PET-OMat-S (machine-learned potential) predicts that ScLa$_3$ (P6$_3$/mmc) has an elastic constant C44 of 9.37 GPa.